Computed values

We ran r2SCAN+rVV10 on a (010)-oriented surface of orthorhombic Er2 O4 Sr1 (space group No. 62) (atoms: as cut, against: water) (remark: 4f levels left out) and found that its ionisation energy I at the semilocal level is 4.86 eV and its electron affinity at the semilocal level is 0.57 eV.
When interstitial Ga in ZrTiO4 (space group P21212) is calculated with r2SCAN, against HSE06's band edges, the deepest defect energy level (above the VBM or below the CBM, whichever is closer) is 0.68 eV.
We ran r2SCAN+rVV10 on trigonal Cr1 Se2 (space group No. 164) and found that its lowest Drude plasma frequency in any crystal direction is 3.24 eV, its maximum directional plasma frequency ωp,max is 4.28 eV, its plasma frequency along the a axis is 4.28 eV, its plasma frequency along the b axis is 4.28 eV, its Drude plasma frequency for E ∥ c is 3.24 eV and its square root of the Fermi-surface average of v_F² is 4.97 10⁵ m/s.
When a neutral Se-site vacancy in orthorhombic Se4 Sn1 Sr2 (space group No. 40) (Se-rich) is calculated with r2SCAN meta-GGA, the E_form is 1.64 eV.
When the (110) surface of zinc-blende CdTe (space group F-43m) is calculated with r2SCAN meta-GGA, the r2SCAN energy change on adsorption of CH4 without dissociation is -0.10 eV.
When Cu4CdZnGe2S8 (space group P-42m) is calculated with HSE06 with spin-orbit coupling where it matters, averaged at 300 K, over all directions, the average effective mass of holes with the HSE06 hybrid functional is 0.84 m₀.
We ran GGA-PBEsol on a dilute Mo impurity in orthorhombic Al1 Rh5 Ti2 (space group No. 55) and found that its enthalpy of dissolution per Mo atom is -0.15 eV, its Mo solution enthalpy at saturation is 0.21 eV and its misfit volume of Mo is 1.0 Å3.
When V(SH)S (space group P21/m) is calculated with r2SCAN meta-GGA, the volume is 17.2 Å³ per atom.
When cubic Bi1 In27 P26 (space group No. 216) is calculated with r2SCAN+rVV10, the enthalpy of formation is -0.33 eV/atom.
We ran r2SCAN meta-GGA on monoclinic Ir1 Li1 O4 (space group No. 14) and found that its crystal density is 6.98 g/cm3, its E_compound − E_competing phases is 123 meV per atom, its E_coh is 4.30 eV/atom and its total DOS at the Fermi energy is 0.33 per eV per atom.
When cubic ordered Hf0.25Zr0.75C (space group No. 221) is calculated with RPA on RPBE's orbitals, for r2SCAN's lowest face, the surface formation energy calculated within the random-phase approximation (RPA) is 2.04 J m⁻².
When hexagonal La2O2S is calculated with HSE06 hybrid DFT, the calculated energy gap is 4.10 eV.